DFT results

amorphous multicomponent oxide with In, Ga and Zn cations in a mole ratio of 1:2:1, O atom (neighbours Ga at 1.85 Å (which has 4 O), Ga at 1.89 Å (4 O), Ga at 1.91 Å (5 O)), defect-free, quenched sample 1, 1 eV broadening, energy scale calibrated to ZnO's measured peak; r2SCAN with a full core hole (remark: such values missed their lab check; a learned potential made the glass); O K-edge onset energy (σ = 0.25 Mb): 533.30 eV; centroid energy of the O K-edge absorption spectrum between 528 and 548 eV: 538.96 eV; E_peak (O K-edge XAS, peak 1 of 2): 534.7 eV; E_peak (O K-edge XAS, 2nd of 2 peaks): 537.7 eV